{"compound": "WO3(001) (monoclinic, clean surface)", "system": "ordered monolayer of the phosphonic acid C12H11O3P (R-PO(OH)2 → RPO3H* + H*, R = biphenyl-4-yl, H* on a surface anion), grafting density 3.69 molecules/nm², 2 per simulation cell", "method": "BEEF-vdW on rev-vdW-DF2 geometries", "remark": "this kind of calculation missed its lab check; such changes were mostly too negative; protons moved, so the layer isn't quite the equation's product", "ΔΦ (vacuum level shift, no band bending) [eV]": -2.20}
{"compound": "gas-phase reaction SbFCl2 → SbCl2 + F", "method": "a collision-limit estimate on ωB97M-V//PBE0-D3(BJ)", "remark": "not checked against measurements", "log10 k∞ (s⁻¹), upper bound, 200 °C": -32.7, "log10 k∞ (s⁻¹), upper bound, 300 °C": -24.1, "log10 k∞ (s⁻¹), upper bound, 400 °C": -18.0}
{"compound": "one added water molecule (whole or as two hydroxyls) in amorphous In-Zn oxide (In:Zn = 5:1)", "system": "Fermi level at the conduction band minimum, against water vapour", "method": "DD-PBE0", "remark": "a learned potential made the glass; not checked against measurements, and a related check on crystals missed; without dispersion", "standard deviation over sites beside voids of the formation energy (charge 0, as two hydroxyls) [eV]": 0.29, "standard deviation over sites beside voids of the formation energy (charge 0, as a whole molecule) [eV]": 0.42}
{"compound": "BuPO3H2 adsorbed on α-cristobalite SiO2(101) with 4.9 single silanols per nm²", "system": "undissociated, 0.61 molecules/nm²", "method": "r²SCAN+rVV10", "adsorbate charge state from Bader charge analysis (net charge, electron gain negative) [e]": 0.02, "vacuum level shift upon adsorption [eV]": -0.31}